first intermediate in the aqueous cleavage of the Si-N bond of Si(OSi(OH)3)(OH)2-NHSiH3 (a cluster model of nitride with silica on it) by HF2⁻, 3 further explicit waters, etchant at 1 mol/L, associative path; at this point: adduct by B3LYP-D4/C-PCM => Si–N distance to the leaving group 1.744 Å, Si-F bond length (entering group) 1.806 Å, new bond–leaving group bond angle 87 degrees
the second transition state in the aqueous cleavage of the Si-N bond of Si(NH2)3-N(CH3)SiH3 (a cluster model of SiCN) by H3PO4, 3 further explicit waters, etchant at 1 mol/L, associative path; at this point: 2 H transfers by B3LYP-D4/C-PCM => Si–N distance to the leaving group 1.817 Å, magnitude of the imaginary frequency ν‡ 1070 cm⁻¹
the intermediate in the aqueous cleavage of the Si-N bond of Si(OH)3-N(SiH3)2 (a cluster model of silicon nitride) by HF with H3O⁺, 3 further explicit waters, etchant at 1 mol/L, its parts already together, associative path; at this point: adduct by B3LYP-D4/C-PCM => Si–N distance to the leaving group 2.011 Å, Si-F bond length (entering group) 1.694 Å, new bond–leaving group bond angle 179 degrees
sixth transition state in the aqueous cleavage of the Si-N bond of Si(NH2)2F-NHSiH3 (a cluster model of silicon nitride) by water (helped by HF), 3 further explicit waters, etchant at 1 mol/L, associative path; at this point: 2 H transfers by B3LYP-D4/C-PCM => Si–N distance to the leaving group 1.871 Å, magnitude of the imaginary frequency ν‡ 710 cm⁻¹
the first transition state in the aqueous cleavage of the Si-N bond of Si(OH)3-N(SiH3)2 (a cluster model of silicon nitride) by water (helped by H2SO4), 3 further explicit waters, etchant at 1 mol/L, its parts already together, associative path; at this point: Si-O forms by B3LYP-D4/C-PCM => Si–N distance to the leaving group 1.874 Å, magnitude of the imaginary frequency ν‡ 96 cm⁻¹, length of the forming Si–O bond 2.408 Å, angle between the incoming and leaving groups at the reaction center 177 degrees
gaseous Si(NH2)4 by PBE0-D3(BJ) => Si-N bond length (central atom to ligand) 1.718 Å, partial charge on the central Si from IAO population analysis 1.55 e, Q_Bader of the central Si 3.16 e
the second transition state in the aqueous cleavage of the Si-N bond of SiF3-NHSiH3 (a cluster model of silicon nitride) by water (helped by HF), 3 further explicit waters, etchant at 1 mol/L, associative path; at this point: 4 H transfers by B3LYP-D4/C-PCM => Si–N distance to the leaving group 1.780 Å, magnitude of the imaginary frequency ν‡ 345 cm⁻¹
first activated complex in the rupture of the Si–N bond of Si(NH2)3–N(SiH3)2 (a cluster mimicking silicon nitride) by H2F3⁻ in aqueous medium, 3 further explicit waters, etchant at 1 mol/L, associative path; at this point: Si-F forms by B3LYP-D4/C-PCM => Si–N distance to the leaving group 1.724 Å, magnitude of the imaginary frequency ν‡ 102 cm⁻¹, length of the forming Si–F bond 2.396 Å, angle between the incoming and leaving groups at the reaction center 79 degrees
the first intermediate in the aqueous cleavage of the Si-N bond of Si(NH2)3-NHSiH3 (a cluster model of silicon nitride) by HF with H3O⁺, 3 further explicit waters, etchant at 1 mol/L, its parts already together, associative path; at this point: adduct by B3LYP-D4/C-PCM => Si–N distance to the leaving group 1.717 Å, Si-F bond length (entering group) 1.706 Å, new bond–leaving group bond angle 92 degrees
first intermediate (INT1) in the aqueous reaction of HCl with Si(NH2)2F-NHSiH3 (silicon nitride cluster model, Si-N scission), 3 further explicit waters, etchant at 1 mol/L, its parts already together, associative path; at this point: adduct by B3LYP-D4/C-PCM => Si–N distance to the leaving group 1.721 Å, Si-O bond length (entering group) 1.854 Å, new bond–leaving group bond angle 90 degrees
the product complex of the gas-phase reaction Si(CH3)2(N(CH3)2)2 + HOSiH2OSiH2OH → Si(CH3)2(N(CH3)2)(OSiH2OSiH2OH) + HN(CH3)2, singlet; path: proton relay through the neighboring OH; second reactant: a molecular model of a pair of neighbouring silanols; surface modeled: silica by ωB97X-D3(BJ) => length of the Si–N bond that is cleaved in the reaction 4.93 Å, Mayer bond order of the reaction's scissile Si–N bond 0.00, H-O distance (shorter bond that the reaction breaks) 3.31 Å, H-O Mayer bond order (shorter bond that the reaction breaks) 0.00, H-O distance (longer bond that the reaction breaks) 3.60 Å, H-O Mayer bond order (longer bond that the reaction breaks) 0.00
the reactant complex of the gas-phase ligand exchange Si(CH3)3(N(CH3)2) + BH3 → SiH(CH3)3 + BH2N(CH3)2, singlet by ωB97X-D3(BJ) => length of the Si–N bond that is cleaved in the reaction 1.83 Å, Mayer bond order of the reaction's scissile Si–N bond 0.83, length of the B–H bond that is cleaved in the reaction 1.22 Å, Mayer bond order of the reaction's scissile B–H bond 0.94, Si-H internuclear distance for the bond formed in going from reactants to products 2.87 Å, Mayer bond order (MBO) of the Si–H bond created during the reaction 0.00
first intermediate in the aqueous cleavage of the Si-N bond of Si(NH2)2F-NH2 (a cluster model of silicon nitride) by F⁻, 3 further explicit waters, etchant at 1 mol/L, associative path; at this point: adduct by B3LYP-D4/C-PCM => Si–N distance to the leaving group 1.726 Å, Si-O bond length (entering group) 1.939 Å, new bond–leaving group bond angle 87 degrees
fourth transition state in the aqueous cleavage of the Si-N bond of Si(NH2)3-NHSi(OH)3 (a cluster model of silicon nitride) by H3PO4, 3 further explicit waters, etchant at 1 mol/L, associative path; at this point: Si-N breaks by B3LYP-D4/C-PCM => Si–N distance to the leaving group 2.652 Å, magnitude of the imaginary frequency ν‡ 95 cm⁻¹
the first transition state in the aqueous cleavage of the Si-N bond of SiH2(NH2)-NHSiH3 (a cluster model of hydrogen-rich nitride or polysilazane) by water, 3 further explicit waters, in pure water, associative path; at this point: Si-O forms by B3LYP-D4/C-PCM => Si–N distance to the leaving group 1.701 Å, magnitude of the imaginary frequency ν‡ 75 cm⁻¹, length of the forming Si–O bond 2.781 Å, angle between the incoming and leaving groups at the reaction center 75 degrees
second intermediate in the aqueous cleavage of the Si-N bond of Si(NH2)(OH)2-NH2 (a cluster model of silicon nitride) by F⁻, 3 further explicit waters, etchant at 1 mol/L, associative path; at this point: adduct by B3LYP-D4/C-PCM => Si–N distance to the leaving group 2.000 Å, Si-F bond length (entering group) 1.734 Å, new bond–leaving group bond angle 176 degrees
the third transition state in the aqueous cleavage of the Si-N bond of Si(NH2)2-NH in the ring Si(NH2)2NH(SiH2NH) (a cluster model of silicon nitride) by F⁻, 3 further explicit waters, etchant at 1 mol/L, associative path; at this point: Si-N breaks and H transfer by B3LYP-D4/C-PCM => Si–N distance to the leaving group 2.192 Å, magnitude of the imaginary frequency ν‡ 890 cm⁻¹
fifth transition state in the aqueous cleavage of the Si-N bond of SiH(NH2)2-NHSiH3 (a cluster model of hydrogen-rich nitride or polysilazane) by water (helped by H3PO4), 3 further explicit waters, etchant at 1 mol/L, associative path; at this point: Si-O breaks by B3LYP-D4/C-PCM => Si–N distance to the leaving group 1.765 Å, magnitude of the imaginary frequency ν‡ 60 cm⁻¹
second intermediate in the aqueous cleavage of the Si-N bond of Si(NH2)3-NHSiF3 (a cluster model of silicon nitride) by acid hydrolysis with H3O⁺, 3 further explicit waters, etchant at 1 mol/L, associative path; at this point: adduct by B3LYP-D4/C-PCM => Si–N distance to the leaving group 1.764 Å, Si-O bond length (entering group) 1.658 Å, new bond–leaving group bond angle 110 degrees
the first transition state in the aqueous cleavage of the Si-N bond of Si(OH)3-NHSiH3 (a cluster model of silicon nitride) by water, 3 further explicit waters, in pure water, associative path; at this point: Si-O forms and 2 H transfers by B3LYP-D4/C-PCM => Si–N distance to the leaving group 1.937 Å, magnitude of the imaginary frequency ν‡ 860 cm⁻¹, length of the forming Si–O bond 2.083 Å, angle between the incoming and leaving groups at the reaction center 175 degrees
second intermediate in the aqueous cleavage of the Si-N bond of Si(NHSiH3)2F-NHSiH3 (a cluster model of silicon nitride) by water (helped by NH4⁺), 3 further explicit waters, etchant at 1 mol/L, associative path; at this point: adduct by B3LYP-D4/C-PCM => Si–N distance to the leaving group 1.884 Å, Si-O bond length (entering group) 1.862 Å, new bond–leaving group bond angle 89 degrees
gaseous Si(NMe2)3, name: tris(dimethylamido)silicon by ωB97X-D3(BJ) => distance between the central Si atom and a coordinating N atom 1.730 Å, smallest ∠(N–Si–N) 108 degrees, maximum N-Si-N angle 110 degrees
third intermediate in the aqueous cleavage of the Si-N bond of Si(OH)3-NH2 (a cluster model of silicon nitride) by OH⁻, 4 further explicit waters, etchant at 1 mol/L, associative path; at this point: adduct by B3LYP-D4/C-PCM => Si–N distance to the leaving group 2.062 Å
the fourth transition state in the aqueous cleavage of the Si-N bond of Si(NH2)3-NHSi(OH)3 (a cluster model of silicon nitride) by water, 3 further explicit waters, in pure water, associative path; at this point: H transfer by B3LYP-D4/C-PCM => Si–N distance to the leaving group 1.972 Å, magnitude of the imaginary frequency ν‡ 841 cm⁻¹
gas-phase reaction Si(CH3)3(N(CH3)2) + SiH3NHSiH3 → Si(CH3)3(N(SiH3)2) + HN(CH3)2, second reactant: a molecular model of an imide bridge; surface modeled: silicon nitride by ωB97X-D3(BJ) => newly formed Si–N bond distance in product 1 1.75 Å, Si–N Mayer bond order in the first product (new bond) 0.99, net atomic charge on the first product's reaction-site Si from Hirshfeld population analysis 0.43 e, r(H–N) for the bond formed in the second product 1.01 Å, Mayer bond order (MBO) of the newly formed H–N bond in the second product 0.98
second transition state in the aqueous cleavage of the Si-N bond of Si(NHSiH3)3-NH2 (a cluster model of silicon nitride) by OH⁻ with N(CH3)4⁺, 3 further explicit waters, etchant at 1 mol/L, its parts already together, associative path; at this point: H transfer by B3LYP-D4/C-PCM => Si–N distance to the leaving group 1.924 Å, magnitude of the imaginary frequency ν‡ 721 cm⁻¹
third transition state in the aqueous cleavage of the Si-N bond of Si(OH)3-NHSiH3 (a cluster model of silicon nitride) by HO2⁻ (keeping its O-O bond), 3 further explicit waters, etchant at 1 mol/L, associative path; at this point: H transfer by B3LYP-D4/C-PCM => Si–N distance to the leaving group 2.046 Å, magnitude of the imaginary frequency ν‡ 794 cm⁻¹
the second intermediate in the aqueous cleavage of the Si-N bond of Si(OH)2F-NHSiH3 (a cluster model of silicon nitride) by acid hydrolysis with H3O⁺, 3 further explicit waters, etchant at 1 mol/L, associative path; at this point: adduct by B3LYP-D4/C-PCM => Si–N distance to the leaving group 1.971 Å
third transition state in the aqueous cleavage of the Si-N bond of Si(NH2)2(OH)-NHSiH3 (a cluster model of silicon nitride) by water (helped by F⁻), 3 further explicit waters, etchant at 1 mol/L, associative path; at this point: H transfer by B3LYP-D4/C-PCM => Si–N distance to the leaving group 1.910 Å, magnitude of the imaginary frequency ν‡ 967 cm⁻¹
gas-phase reaction SiCl3(CH2CH2CH3) + Si(NH2)4 → Si(NH2)3(NHSiCl2(CH2CH2CH3)) + HCl, second reactant: a molecular model of an amino group; surface modeled: silicon nitride by ωB97X-D3(BJ) => newly formed Si–N bond distance in product 1 1.70 Å, Si–N Mayer bond order in the first product (new bond) 1.24, net atomic charge on the first product's reaction-site Si from Hirshfeld population analysis 0.40 e, r(H–Cl) for the bond formed in the second product 1.28 Å, Mayer bond order (MBO) of the newly formed H–Cl bond in the second product 0.99
the first transition state in the aqueous cleavage of the Si-N bond of Si(NH2)2F-NHSiH3 (a cluster model of silicon nitride) by HF with acetic acid, 3 further explicit waters, etchant at 1 mol/L, its parts already together, associative path; at this point: Si-F forms by B3LYP-D4/C-PCM => Si–N distance to the leaving group 1.691 Å, magnitude of the imaginary frequency ν‡ 40 cm⁻¹, length of the forming Si–F bond 2.529 Å, angle between the incoming and leaving groups at the reaction center 83 degrees
fourth intermediate in the aqueous cleavage of the Si-N bond of Si(NH2)3-NHSi(OH)3 (a cluster model of silicon nitride) by water (helped by H3PO4), 3 further explicit waters, etchant at 1 mol/L, associative path; at this point: adduct by B3LYP-D4/C-PCM => Si–N distance to the leaving group 1.769 Å